BaCaSi₂ (No. 26) was studied in DFT-r2SCAN, where its wavelength at the reflectance minimum equals 520 nm and its reflectivity at the dip wavelength equals 34 %.
Within DFT-r2SCAN, Nb4AuB2S (P-6m2) is found to have a wavelength at the reflectance minimum of 530 nm and a reflectivity at the dip wavelength of 42 %.
Within DFT-r2SCAN, tin triphosphide (No. 166) is found to have a wavelength at the reflectance minimum of 670 nm and a reflectivity at the dip wavelength of 36 %.
Sr₂Pt₂ZnAl (No. 72) was studied in DFT-r2SCAN, where its wavelength at the reflectance minimum equals 420 nm and its reflectivity at the dip wavelength equals 41 %.
Sr₂NiPdP₂ (No. 187) was studied in DFT-r2SCAN, where its wavelength at the reflectance minimum equals 540 nm and its reflectivity at the dip wavelength equals 44 %.
YScZn2 (P4/mmm) was studied in DFT-r2SCAN, where its wavelength at the reflectance minimum equals 410 nm and its reflectivity at the dip wavelength equals 45 %.
Within DFT-r2SCAN, Zr₂Fe₂Ir₂GaAl (No. 115) is found to have a wavelength at the reflectance minimum of 630 nm and a reflectivity at the dip wavelength of 40 %.
La5ZnTe4 (I4/m) was studied in r2SCAN+rVV10, where its wavelength at the reflectance minimum equals 510 nm and its reflectivity at the dip wavelength equals 17 %.
Ag₂Zn₅ (No. 166) was studied in DFT-r2SCAN, where its wavelength at the reflectance minimum equals 540 nm and its reflectivity at the dip wavelength equals 71 %.
Within DFT-r2SCAN, Pd₆BeSb₂ (No. 189) is found to have a wavelength at the reflectance minimum of 620 nm and a reflectivity at the dip wavelength of 50 %.
SrScAs (P4/nmm) was studied in r2SCAN+rVV10, where its wavelength at the reflectance minimum equals 620 nm and its reflectivity at the dip wavelength equals 19 %.
Mg2PdAu (Fm-3m) was studied in DFT-r2SCAN, where its wavelength at the reflectance minimum equals 560 nm and its reflectivity at the dip wavelength equals 61 %.
Ba2Sr2Zn3 (R-3m) was studied in DFT-r2SCAN, where its wavelength at the reflectance minimum equals 610 nm and its reflectivity at the dip wavelength equals 51 %.
La₂IrIn₈ (No. 123) was studied in DFT-r2SCAN, where its wavelength at the reflectance minimum equals 720 nm and its reflectivity at the dip wavelength equals 62 %.
Ti₃VC₂As₂ (No. 156) was studied in DFT-r2SCAN, where its wavelength at the reflectance minimum equals 450 nm and its reflectivity at the dip wavelength equals 42 %.
Within DFT-r2SCAN, Mg₄AuGa₃ (No. 123) is found to have a wavelength at the reflectance minimum of 440 nm and a reflectivity at the dip wavelength of 58 %.
Within DFT-r2SCAN, FeSi (Pm-3m) is found to have a wavelength at the reflectance minimum of 460 nm and a reflectivity at the dip wavelength of 43 %.
Within DFT-r2SCAN, Zr₈Cu₃Ag (No. 123) is found to have a wavelength at the reflectance minimum of 600 nm and a reflectivity at the dip wavelength of 55 %.
Na₃Cu₄S₄ (No. 55) was studied in DFT-r2SCAN, where its wavelength at the reflectance minimum equals 650 nm and its reflectivity at the dip wavelength equals 15 %.
Sn2PSe (R-3m) was studied in DFT-r2SCAN, where its wavelength at the reflectance minimum equals 410 nm and its reflectivity at the dip wavelength equals 64 %.
TaFe₄Sn (No. 216) was studied in DFT-r2SCAN, where its wavelength at the reflectance minimum equals 410 nm and its reflectivity at the dip wavelength equals 51 %.
Within r2SCAN+rVV10, PaHBr2 (R3m) is found to have a wavelength at the reflectance minimum of 560 nm and a reflectivity at the dip wavelength of 7 %.
YNi₂Ir₃ (No. 191) was studied in DFT-r2SCAN, where its wavelength at the reflectance minimum equals 480 nm and its reflectivity at the dip wavelength equals 61 %.
Within DFT-r2SCAN, Co₄Zn₅ (No. 139) is found to have a wavelength at the reflectance minimum of 630 nm and a reflectivity at the dip wavelength of 46 %.
Y₃CuZn₂ (No. 65) was studied in DFT-r2SCAN, where its wavelength at the reflectance minimum equals 400 nm and its reflectivity at the dip wavelength equals 42 %.
Within DFT-r2SCAN, ScAg₂Zn₂ (No. 8) is found to have a wavelength at the reflectance minimum of 450 nm and a reflectivity at the dip wavelength of 42 %.
Within DFT-r2SCAN, CuAlTiS₄ (No. 74) is found to have a wavelength at the reflectance minimum of 440 nm and a reflectivity at the dip wavelength of 24 %.
Within DFT-r2SCAN, La₂PdPt (No. 166) is found to have a wavelength at the reflectance minimum of 460 nm and a reflectivity at the dip wavelength of 36 %.
Ti₃Ir₄In (No. 123) was studied in DFT-r2SCAN, where its wavelength at the reflectance minimum equals 650 nm and its reflectivity at the dip wavelength equals 50 %.
Ca₂NiRhZn (No. 44) was studied in DFT-r2SCAN, where its wavelength at the reflectance minimum equals 440 nm and its reflectivity at the dip wavelength equals 47 %.
Within r2SCAN+U, Cu₃MgFe₂O₈ (No. 166) is found to have a wavelength at the reflectance minimum of 680 nm and a reflectivity at the dip wavelength of 20 %.
Within r2SCAN+rVV10, SrCaRhZn (R3m) is found to have a wavelength at the reflectance minimum of 490 nm and a reflectivity at the dip wavelength of 44 %.